{"formula": "orthorhombic Sc2S3", "sg": "#70", "case": "(010)-oriented surface, film thickness 5.1 Å", "xc": "HSE06", "E_vac − E_VBM [eV]": 6.34}
{"formula": "CdHgS2", "sg": "Pna21", "case": "(100) surface, 10.8 Å film", "xc": "HSE06", "E_vac − E_VBM [eV]": 6.28}